First-principles data

one N atom replacing one O atom in amorphous Ga-Zn oxide (Ga:Zn atomic ratio 2:1) (at an O site originally bonded to Ga at 1.94 Å, Zn at 1.97 Å, Zn at 1.98 Å, Ga at 2.13 Å, Fermi level at the conduction band minimum, against ½N2 and ½O2) was studied in DD-PBE0 (remark: a learned potential made the glass; not checked against measurements, and a related check on crystals missed; a single hole may be bound too weakly; one site in one model), where its ΔE_f (charge 0) equals 4.90 eV.
CH3CHCH/Ir(111) was studied in rev-vdW-DF2 (remark: this method missed its lab check; some starts fell apart, so it may be short-lived), where its E_f (vs. CH4(g), H2(g)) equals 1.74 eV.
Within rev-vdW-DF2, CCHC adsorbate on Al3Ti(110), Al-terminated (remark: this method missed its lab check) is found to have an E_f (vs. CH4(g), H2(g)) of 4.02 eV.
Within optB88-vdW//rev-vdW-DF2, the CH3N(CH)CH2CH2N(CH3)CH3 adsorbate on the Al/Ni-terminated NiAl(110) facet (remark: the same calculation in rev-vdW-DF2 missed its lab check) is found to have an E_f [CH4(g)/NH3(g)/H2(g) reference] of 5.37 eV.
Ru(CH3C(O)CHC(CH2)O)/Ru(10-15) was studied in r2SCAN+rVV10//rev-vdW-DF2 (remark: the same calculation in rev-vdW-DF2 missed its lab check), where its E_f (vs. Ru(s), CH4(g), H2O(g), H2(g)) equals 3.71 eV.
Within RPBE//rev-vdW-DF2, Ta((CH3)3CN)(N(CH3)2) adsorbed on N-terminated ε-TaN(10-11) (remark: the same calculation in rev-vdW-DF2 missed its lab check) is found to have an E_f (vs. Ta(s), CH4(g), NH3(g), H2(g)) of 4.56 eV.
Within HISS, interstitial F in amorphous In-Zn oxide (In:Zn = 1:3) (at a site where it rests at charge -1 as a fluoride ion, with F bonded to Zn at 1.96 Å, Zn at 2.31 Å, Fermi level at the conduction band minimum, against ½F2) (remark: a learned potential made the glass; not checked against measurements; one site in one model) is found to have a ΔE_f (charge -1) of -3.17 eV.
Within r2SCAN+rVV10//rev-vdW-DF2, SiFCH3 adsorbate on NbSi2(10-12), Si-terminated (remark: the same calculation in rev-vdW-DF2 missed its lab check) is found to have a ΔE_f [CH4(g)/SiH4(g)/HF(g)/H2(g) reference] of -1.53 eV.
(O2)_i in amorphous In–Ga–Zn–O (In:Ga:Zn = 1:3:2) (next to a void, where at charge 0 it settles as triplet-state O2, both O atoms lacking metal bonds, Fermi level at the bottom of the conduction band, O2 gas as the reference state) was studied in HSE06 (remark: a learned potential made the glass; not checked against measurements, and a related check on crystals missed; without dispersion; one site in one model), where its ΔE_f (charge 0) equals 1.00 eV, its ΔE_f (charge -1) equals 0.38 eV and its ΔE_f (charge -2) equals -0.78 eV.
H* on Mo(111) was studied in optB88-vdW//rev-vdW-DF2 (remark: the same calculation in rev-vdW-DF2 missed its lab check), where its ΔE_f (vs. H2(g)) equals -0.55 eV.
Within optB88-vdW//rev-vdW-DF2, surface-bound SiHF2 on IrSi (011) in the b < a < c axis setting, Si-terminated (remark: the same calculation in rev-vdW-DF2 missed its lab check) is found to have an E_f [HF(g)/SiH4(g)/H2(g) reference] of -3.97 eV.
Within rev-vdW-DF2, SiIN(C(CH3)(NCH3))(CH3) adsorbed on Sc/Si-terminated ScSi(010) (axes c < a < b) (remark: this method missed its lab check; the program warned about an electronic state; some starts fell apart, so it may be short-lived) is found to have a ΔE_form against gas-phase CH4, NH3, SiH4, HI and H2 of 0.99 eV.
CH3C(O)CHC(CH2)O/Ni(111) was studied in RPBE//rev-vdW-DF2 (remark: the same calculation in rev-vdW-DF2 missed its lab check), where its E_f [CH4(g)/H2O(g)/H2(g) reference] equals 7.34 eV.
Within optB88-vdW//rev-vdW-DF2, Ni(CH2CHCH2)Cp adsorbed on Ni/Si-terminated NiSi(010) (axes b < a < c) (remark: the same calculation in rev-vdW-DF2 missed its lab check) is found to have a formation energy (against Ni(CH2CHCH2)Cp(g)) of -2.22 eV and a formation energy relative to Ni(s), CH4(g) and H2(g) of 7.58 eV.
Within HISS, an O vacancy near the interface of amorphous Al2O3 on amorphous InGaZnO4 (2.0 Å into the amorphous Al2O3 from interface 1, at a site bonded to 2 Al + 1 In, Fermi level at the VBM of amorphous InGaZnO4, against O2 molecules) (remark: one site in one model; a lower structure may be missing; not checked against measurements) is found to have a ΔE_f, charge state +2 of -1.97 eV.
O-vacancy defect near the interface of an amorphous HfO2 film on amorphous InGaZn4O7 (site with 1 Ga, 1 In and 2 Zn neighbors in amorphous InGaZn4O7, 2.0 Å away from interface 2, electron chemical potential at the a-InGaZn4O7 VBM, with respect to O2 molecules) was studied in r2SCAN (remark: one site in one model; includes a wider rearrangement of the stack; not converged with the cell's size; not checked against measurements), where its ΔE_f, charge state +1 equals 2.87 eV.